DFT results

* YTe on 3C-SiC(110): r²SCAN with HSE06 band edges (remark: this method failed its lab check) n-type Schottky barrier height 0.92 eV, p-type Schottky barrier height 1.31 eV
* I4/mcm FeSn2(101) on I4/mmm MoSi2(101): r²SCAN+rVV10 ideal work of separation 2.13 J/m2, smallest cross-interface atomic separation 2.29 Å, contact potential difference (CPD) -0.82 eV
* a-BO<sub>1.09</sub>N<sub>0.27</sub> on top of monolayer molybdenum diselenide: r²SCAN with hybrid band edges (remark: a learned potential made the glass; this method failed its lab check) CBO (BO1.09N0.27 − MoSe2) 2.953 eV, VBO (MoSe2 − BO1.09N0.27) 3.617 eV
* I-42d CuInTe2(110) on P-4m2 InGaSb2(100) [zincblende (110)]: r²SCAN+rVV10 (remark: not checked against measurements) VBO (CuInTe<sub>2</sub> − InGaSb<sub>2</sub>) -0.13 eV, CBO (CuInTe<sub>2</sub> − InGaSb<sub>2</sub>) 0.31 eV
* Pnma titanium monosilicide (110)/Fm-3m silver chloride (100) interface: r²SCAN+rVV10 smallest cross-interface atomic separation 2.16 Å, interface dipole potential -0.22 eV
* P2<sub>1</sub>/c zirconia(110)/Fm-3m gold(100) interface: r²SCAN+rVV10 (remark: this method missed its lab check) ion-clamped dielectric constant of the film perpendicular to its plane 4.99
* AlGaN (50% Al)–AlGaN (62.5% Al) heterointerface grown on AlN(0001): HSE06 + spin-orbit coupling CBO (Al<sub>0.625</sub>Ga<sub>0.375</sub>N − Al<sub>0.5</sub>Ga<sub>0.5</sub>N) 0.170 eV, computed band gap E<sub>g</sub> of Al<sub>0.5</sub>Ga<sub>0.5</sub>N 4.367 eV, computed band gap E<sub>g</sub> of Al<sub>0.625</sub>Ga<sub>0.375</sub>N 4.692 eV
* 2D heterostructure PtSeS/zirconium nitride iodide: r²SCAN+rVV10 interfacial binding energy (E<sub>b</sub>) 15.04 meV Å⁻², vertical distance between the layers 3.542 Å, interface dipole energy 0.182 eV